Crystal & Space group & Case & Theory & Remark & Result \\
\hline
RuCo & P3m1, no. 156 & - & DFT-PBEsol & - & E$_{f}$ 0.13 eV atom⁻¹ \\
NaCuSe & P4/nmm, no. 129 & -2.4% uniaxial strain along [110] & DFT-PBEsol & without LO-TO splitting & highest phonon wavenumber at q = 0 (without LO–TO splitting) 210 cm^-1 \\